First-principles data

the Au1 Bi1 Ni1 Sn1 (11-20) surface (P3m1) (4.2 Å thick film) was studied in MACE-MPA-0 (machine-learned potential), where its surface energy γ equals 0.54 J/m^2.
Within PBEsol+DMFT, Pb substituting for Li (site 1 of 2) in F6 Li2 Mg1 Mn1 (R3) (on 1 of 8 sublattice sites) is found to have a largest paramagnetic-state d-shell local moment at long times of 4.918 μ_B and a maximum instantaneous local moment of a d shell of 4.926 μ_B.
Within MACE-MPA-0 (machine-learned potential), Al8 Bi3 P5 (Pm) is found to have a cell volume per atom of 24.4 Å3/atom.
Sn substituting for Cr in L12 CrPt<sub>3</sub> (on 1 of 8 sublattice sites) was studied in N12 (remark: doubtful: it includes the strain energy of another functional's geometry), where its substitutional energy equals -0.76 eV.